compound & symmetry & case & theory & conduction-band effective mass [m_0] \\
\hline
β-TeO$_2$ & - & -3% equibiaxial strain in (001) & r2SCAN+D3(BJ) & 0.49 \\
BaSe & Pm-3m & - & r²SCAN & 0.36 \\